Computed values

Formula & Symmetry & Case & Method & Remark & Result \\
\hline
amorphous In-Ga-Zn-O (In:Ga:Zn = 3:1:1) & - & O atom (bonded to 2 In, 1 Ga and 1 Zn; 3.57 Å from the defect) at interstitial H (charge -1; as a hydroxyl; nearest metals Zn at 2.6 Å, In at 2.9 Å, In at 2.9 Å, Ga at 3.0 Å and In at 3.1 Å) & r2SCAN & such values missed their lab check; a learned potential made the glass; it may ionize in a larger cell; metals trap two of the electrons, and in HSE06 such forms are almost never as stable as charge +1 & ¹⁷O quadrupole coupling constant (C_Q) -2.29 MHz; quadrupole asymmetry parameter η 0.23 \\
interstitial Fe atom in organosilicate glass (SiCOH) with a single methyl group per Si & - & +2 charge state, Fermi level at the middle of the gap, averaged over supercells using the most stable site in each & PBEsol on r²SCAN geometries & not checked against measurements; the glass is a bond-switching model & incorporation energy with respect to bulk Fe 5.20 eV; solution energy relative to an isolated Fe atom -0.46 eV \\
IrAl & Pm-3m & randomly placed W atoms on Ir sites, 2.8 per 100 lattice sites, or 6% of the Ir sites & r²SCAN on PBEsol geometries & - & N(E_F) 0.15 states/(eV atom) \\
TS1 of aqueous Si-Ge oxidation by H2O2 in the SiGe cluster model Si(OH)3-Ge(GeH3)3 & - & 3 further explicit waters, etchant at 1 mol/L, multistep oxidation; at this point: Si-O forms and H transfer & ωB97M-V/SMD//B3LYP-D4 & - & Wiberg bond index of the Si–Ge bond to the leaving group 0.81; IAO-derived charge of the silicon center 1.58 e; charge of the departing Ge atom in the intrinsic atomic orbital basis -0.23 e; Wiberg index of the developing Si···O bond 0.36 \\
tellurium-doped diamond (Fd-3m, 3.12% of C sites substituted, 5.5×10²¹ cm⁻³) & - & ordered doping, neutral 3m-symmetry centers, lattice parameters constrained to undoped r2SCAN values, excluding spin-orbit coupling & r2SCAN & not checked against measurements; another form is close in energy, and other methods may prefer it; its carriers are neither clearly free nor bound & doping-induced valence band edge shift (aligned at the host cores) 0.117 eV; VBM spectral weight 83 %; VBM weight on Te 11 % \\
amorphous gallium-zinc oxide (1:1 Ga:Zn) & - & H atom (neighbours Ga at 1.60 Å (which has 3 O), Zn at 1.77 Å (3 O); nearest O at 2.78 and 2.79 Å) at an O vacancy holding two H (charge +2; as one H on metal and a hydroxyl; the missing O was bonded to 2 Ga and 1 Zn; nearest metals Ga at 1.5 Å, Zn at 2.4 Å, Ga at 2.5 Å, Zn at 3.1 Å and Zn at 3.3 Å) & r2SCAN & such values missed their lab check, which had only other elements; a learned potential made the glass & C_Q(²H) 0.077 MHz; quadrupole asymmetry parameter η 0.30 \\
otherwise H-covered Ge(001)-2×1 & - & reaction P(SiH3)3(g) → P(SiH3)2* + SiH3* (dissociative adsorption) at the two atoms of one dimer (bare Ge and bare Ge), 2.56 nm² cell & r²SCAN+rVV10 & - & transition-state interatomic distance of the P–Ge bond made in the reaction 2.34 Å; transition-state interatomic distance of the Si–Ge bond made in the reaction 2.76 Å; TS bond length of the P–Si bond that is cleaved 2.47 Å; lower bound on ν‡ (imaginary mode, absolute value) 179 1/cm \\
polar orthorhombic Hf0.75Zr0.25O2 (space group 29) with a cation-site Ge fraction of 3.12% & - & stress-free, single Hf23Zr8GeO64 special quasirandom structure, collective polarization reversal through the nonpolar tetragonal intermediate & r²SCAN+rVV10 & not checked against measurements & ferroelectric switching energy barrier 44.6 meV per formula unit; reaction energy of polarization switching, E_final − E_initial, without dopant rearrangement -1.3 meV per formula unit; spontaneous polarisation along c, taken as half the switched charge 49.5 μC cm⁻² \\
F⁻-induced Sn–O bond scission in the SnO model cluster Sn(OH)-OSnOH in water & - & explicit solvation by 3 further H2O, 1 mol dm⁻³ etchant, mechanism in which the metal first coordinates the new ligand & LC-ωPBE-D3(BJ)/SMD//B3LYP-D4 & this method missed its lab check; includes the metal's uptake of water; the metal may hold too few waters; forms with a further bridge, which can be much lower, were left out & Gibbs free energy of association of the separated reactants into the reactant complex at 25 °C -54.1 kJ/mol; Gibbs free energy of the first transition state (Sn-F bond formation) relative to the separated reactants at 25 °C -31.5 kJ/mol; ΔG(INT) relative to isolated reactants (bond unbroken, new metal-bound group other than H₂O, T = 25 °C) -77.5 kJ/mol; Gibbs free energy of TS2 (Sn–O bond cleavage) relative to the separated reactants at 25 °C -47.3 kJ/mol; relative Gibbs energy of the post-reaction complex (25 °C, separated reactants as zero) -53.1 kJ/mol \\
amorphous indium-gallium oxide (1:2 In:Ga) & - & metal atom (of those within 4 Å) whose 1s level changes most at interstitial H (charge +1) & r²SCAN ΔSCF & not checked against measurements; a learned potential made the glass; without the cell's charged background, about 0.2 eV higher per unit of positive charge; some sites include a lasting rearrangement of the glass & Ga 2p ⟨ΔE_b⟩ over 21 Ga sites (zero at the mean Ga binding energy of the film without defects) 0.23 eV; lowest Ga 2p chemical shift from the mean gallium binding energy in the defect-free film (21 sites where the atom is gallium) -0.15 eV; Ga 2p core-level shift (CLS) from the mean Ga 2p BE of the defect-free film, maximum across the 21 sites that are Ga 0.63 eV; mean Ga 2p core-level binding-energy shift over the 11 sites bonded to 4 O (relative to the Ga mean in the defect-free film) 0.33 eV; mean Ga 2p core-level binding-energy shift over the 10 sites bonded to 5 O (relative to the Ga mean in the defect-free film) 0.12 eV \\
MgF2 (bulk) & P42/mnm & etch reaction MgF2(s) + CF3COOH(g) → MgF(CF3COO)(g) + HF(g) & RPBE//r²SCAN+rVV10 & only r2SCAN+rVV10 has a lab check's verdict & overall reaction energy per atom removed 2.71 eV \\
(-111)-oriented monoclinic HfO2 with a hydroxylated surface holding 2.3 terminal OH, 2.3 bridged OH and 2.3 H2O per square nanometre & - & Al atom (in C4H10AlO; bonded to O and C, and to 2 O of the surface) of the adsorbed product of the step O-H* + AlMe2(OiPr) → O-AlMe(OiPr)* + CH4, coverage = 0.76/nm2 & r²SCAN on r²SCAN+rVV10 geometries & the product may have lower forms & ground-state QTAIM charge of Al 2.43 e; QTAIM charge of Al in the presence of the core hole, including the hole's charge 2.77 e; Bader electron gain ΔN of the adsorbate in response to core ionization (overestimates the transferred charge) 0.29 \\